With DFT (PBE), we obtain for Mg3SSeTe in P3m1 a minimum optical phonon frequency ω_min at the Γ point (imaginary modes negative) of 40.94 cm^-1, an orientationally averaged electronic relative permittivity εr,∞ of 4.843 and a static refractive index n(0) averaged over directions of 2.201.
Calculations on InCuSc2O4 in P-6m2 with r2SCAN meta-GGA yield a minimum optical phonon frequency ω_min at the Γ point (imaginary modes negative) of 47.94 cm^-1.
Calculations on Hg2ZnS3 in I-4m2 with DFT (PBE) yield a minimum optical phonon frequency ω_min at the Γ point (imaginary modes negative) of -65.03 cm^-1.
Calculations on a two-dimensional crystal of vanadium disulfide with WC yield a minimum optical phonon frequency ω_min at the Γ point (imaginary modes negative) of 202.1 cm^-1.
Calculations on InAlNSb in P3m1 (ε_[0001] = -2%, uniaxial) with DFT (PBE) yield a minimum optical phonon frequency ω_min at the Γ point (imaginary modes negative) of 58.66 cm^-1.
Calculations on hcp lithium metal in P63/mmc (ε_[11-20] = +2%, uniaxial) with PET-MAD-S 1.6 (machine-learned potential) yield a minimum optical phonon frequency ω_min at the Γ point (imaginary modes negative) of 130.7 cm^-1.
Calculations on Ag3Sb in Pm-3m with PET-OMat-S (machine-learned potential) yield a minimum optical phonon frequency ω_min at the Γ point (imaginary modes negative) of 78.59 cm^-1.
Calculations on CuPt-ordered In0.5Ga0.5As (-0.5% (0001) biaxial strain) with PET-OMAD-S (machine-learned potential) yield a minimum optical phonon frequency ω_min at the Γ point (imaginary modes negative) of 41.86 cm^-1.
With DFT (PBE), we obtain for 3C-silicon carbide in F-43m (ε_[001] = -1%, uniaxial) a minimum optical phonon frequency ω_min at the Γ point (imaginary modes negative) of 778.4 cm^-1.
Calculations on Sc2Ru3Co3C2 in P-4m2 with PET-OMat-S (machine-learned potential) yield a minimum optical phonon frequency ω_min at the Γ point (imaginary modes negative) of 107.5 cm^-1.
With SevenNet-l3i5 (machine-learned potential), we obtain for InAlCuO4 in R3m a minimum optical phonon frequency ω_min at the Γ point (imaginary modes negative) of 83.24 cm^-1.
With DFT (PBEsol), we obtain for Y4InN5 in R-3m a minimum optical phonon frequency ω_min at the Γ point (imaginary modes negative) of 78.65 cm^-1.
With DFT (PBEsol), we obtain for Co2NiSn in Fm-3m a minimum optical phonon frequency ω_min at the Γ point (imaginary modes negative) of 162.0 cm^-1.
Calculations on KO3Cl in Pnma with DFT (PBEsol) yield a minimum optical phonon frequency ω_min at the Γ point (imaginary modes negative) of 34.41 cm^-1, an orientationally averaged electronic relative permittivity εr,∞ of 2.310 and a static refractive index n(0) averaged over directions of 1.520. In the lab, KO3Cl (monoclinic, P21/m) shows a refractive index of 1.409 (at 589 nm, lower of two listed indices).
Calculations on KLaSn2O6 in P4/mmm with MACE-MPA-0 (machine-learned potential) yield a minimum optical phonon frequency ω_min at the Γ point (imaginary modes negative) of 48.62 cm^-1.
With r2SCAN meta-GGA, we obtain for CoAgAl2 in P4/mmm (ε_[001] = +2%, uniaxial) a minimum optical phonon frequency ω_min at the Γ point (imaginary modes negative) of 85.87 cm^-1.
Calculations on Ga4Al4N3As5 in Pm with MACE-MPA-0 (machine-learned potential) yield a minimum optical phonon frequency ω_min at the Γ point (imaginary modes negative) of 52.24 cm^-1.
Calculations on titanium monosilicide in Cmmm (pressurized to 5 GPa) with DFT (PBEsol) yield a minimum optical phonon frequency ω_min at the Γ point (imaginary modes negative) of 172.4 cm^-1.
Calculations on LiAg2Ge in Fm-3m with PET-MAD-S 1.6 (machine-learned potential) yield a minimum optical phonon frequency ω_min at the Γ point (imaginary modes negative) of 93.02 cm^-1.
With DFT-LDA, we obtain for ordered InTe0.5Se0.5 in R3m a minimum optical phonon frequency ω_min at the Γ point (imaginary modes negative) of 36.33 cm^-1.
Calculations on NbBGe2 in P3m1 with r2SCAN meta-GGA yield a minimum optical phonon frequency ω_min at the Γ point (imaginary modes negative) of 133.0 cm^-1.
With DFT (PBE), we obtain for rhombohedral BTO in R3m (+0.8% (10-10) biaxial strain) a minimum optical phonon frequency ω_min at the Γ point (imaginary modes negative) of 152.9 cm^-1.
Calculations on IrVO4 in P-421m with SevenNet-l3i5 (machine-learned potential) (remark: doubtful: it relaxed to a cell whose proportions differ from the given one's by over 8%) yield a minimum optical phonon frequency ω_min at the Γ point (imaginary modes negative) of 135.5 cm^-1.
Calculations on SnZn2Se3 in Immm with MACE-MPA-0 (machine-learned potential) yield a minimum optical phonon frequency ω_min at the Γ point (imaginary modes negative) of -82.81 cm^-1.
Calculations on KSr2AsBr2 in P-6m2 with PBE+D3(BJ) yield a minimum optical phonon frequency ω_min at the Γ point (imaginary modes negative) of 48.66 cm^-1.
With PBE+D3(BJ), we obtain for IrRu3 in Pm-3m a minimum optical phonon frequency ω_min at the Γ point (imaginary modes negative) of 125.8 cm^-1.
With PET-OMat-S (machine-learned potential), we obtain for RuNiAl2 in P4/mmm (+1% (001) biaxial strain) a minimum optical phonon frequency ω_min at the Γ point (imaginary modes negative) of 154.9 cm^-1.
With PET-OMat-S+D3(BJ) (machine-learned potential), we obtain for ordered AlAs0.25Sb0.75 in R3m (biaxially strained by +3% in the (0001) plane, cell otherwise fixed) a minimum optical phonon frequency ω_min at the Γ point (imaginary modes negative) of 42.33 cm^-1.
Calculations on RbInZr2O6 in I-42m (pressurized to 2 GPa) with revPBE yield a minimum optical phonon frequency ω_min at the Γ point (imaginary modes negative) of -139.4 cm^-1.
Calculations on GaAl2As3 in P3m1 with DFT (PBEsol) yield a minimum optical phonon frequency ω_min at the Γ point (imaginary modes negative) of 41.98 cm^-1.
Calculations on MgRu2 in Fd-3m with DFT (PBEsol) yield a minimum optical phonon frequency ω_min at the Γ point (imaginary modes negative) of -93.28 cm^-1.
Calculations on MgCd2PAs in P3m1 with PBE+D3(BJ) yield a minimum optical phonon frequency ω_min at the Γ point (imaginary modes negative) of 82.40 cm^-1.